Computed values

Calculations on Cd knocked out of GaSb at −2.2% strain with PBEsol with the dimer method yield an activation energy for return of 0.199 eV.
Calculations on InSb (Tl knock-on, strain +1%) with VASP (LDA) yield an activation energy for return of 0.560 eV and a ΔV_rel of the defect pair of -18.6 Å3.
With PBEsol with the dimer method, we obtain for InAs (Hg knock-on, strain −2%) an activation energy for return of 0.298 eV.
Calculations on GaAs (Tl knock-on, strain −0.2%) with PBEsol with the dimer method yield an activation energy for return of 0.115 eV.
Calculations on AlP (Cd knock-on, strain +1%) with PBEsol with the dimer method yield an activation energy for return of 0.262 eV.
With PBEsol with the dimer method, we obtain for GaP (Al knock-on, strain +1.9%) an activation energy for return of 0.491 eV.
Calculations on GaSb (Ge knock-on, strain −2.5%) with VASP (LDA) yield an activation energy for return of 0.799 eV and a ΔV_rel of the defect pair of -16.6 Å3.
With PBEsol with the dimer method, we obtain for InP (Cd knock-on, strain +1.5%) an activation energy for return of 0.306 eV.
With PBEsol with the dimer method, we obtain for the Tl recoil in AlAs an activation energy for return of 0.0702 eV.
Calculations on the Cd recoil in InSb with VASP (LDA) yield an activation energy for return of 0.260 eV and a ΔV_rel of the defect pair of -22.8 Å3.